Within a collision-limit estimate on CCSD(T)//PBE0-D3(BJ) with Lindemann falloff, the gas-phase reaction MoO2I → MoOI + O (remark: not checked against measurements) is found to have a log10 of an upper bound on the rate constant in s⁻¹ at 300 °C, in 100 Pa of N$_{2}$ of -40.9.
Within r2SCAN+rVV10, a cluster of 3 W atoms on the bare GaN(10$\bar{1}$0) surface (lowest form found, unreacted with the surface) (remark: this method missed its lab check) is found to have an energy gain per atom on clustering of isolated adatoms (positive if clustering is favorable) of 1.01 eV, an energy per atom relative to the bulk metal of 3.15 eV and a cohesive energy per atom of the adsorbed cluster, including its bonding to the surface, vs. free atoms (positive = bound) of 5.20 eV.
The intrinsic stacking fault (ISF) on (111) in As1 In1 in F$\bar{4}$3m (with 2×10²⁰ free holes per cm³) was studied in r2SCAN (remark: not checked against measurements), where its fault energy per unit area equals 29.4 mJ/m².
An In atom (bonded to 5 O; to 6 O without the defect; 3.04 Å from the defect) at an O vacancy (charge +2; the missing O was bonded to 2 In, 1 Ga and 1 Zn; nearest metals Ga at 2.2 Å, Zn at 2.4 Å, In at 2.4 Å, In at 3.0 Å and Zn at 3.4 Å) in amorphous InGaZnO4 was studied in r2SCAN (remark: such values missed their lab check, which had only other elements; a learned potential made the glass; the sign means little, as η is near 1), where its C_Q (e²qQ/h) of ¹¹⁵In equals 327 MHz and its EFG asymmetry parameter η equals 0.93.
A surface Ir atom (bonded to 9 Ir, and to C and Si of the adsorbate; 0.4 Å above the adsorbate-free surface's top heavy atom; one of 2 alike) beside reacted SiMe3(NHSiMe3) (split into C4H13NSi2 (on Ir) and 2 × CH3 (on Ir)) on clean Ir(111) surface (coverage 0.98 per nm²) was studied in r2SCAN on r2SCAN+rVV10 geometries (remark: other products may be lower), where its Ir Bader charge (ground state) equals -0.43 e and its q$_{Bader}$(Ir) with the core hole (hole charge included) equals -0.54 e.
Within DD-RSH-CAM, molybdenum replacing boron in Al7 B1 N8 in Cm (an ordered alloy) is found to have a most positive stable charge of 3 e.
N on C's site next to O on C's site in C in Fd-3m (charge -1, atom: N with 3 C at 1.44 to 1.46 Å, part of the defect) was studied in HSE06 ΔSCF on r2SCAN geometries (remark: such values missed their lab check), where its N 1s XPS chemical shift vs. N on the C site (q = +1) equals -5.20 eV.
Within r2SCAN+rVV10//rev-vdW-DF2, the reaction AlFI* → AlI* + F* on Al-terminated γ-TiAl(110) (remark: the same calculation in rev-vdW-DF2 missed its lab check; the slab's lower magnetic state isn't used) is found to have a barrier height from the adsorbed reactant to the transition state of 0.63 eV.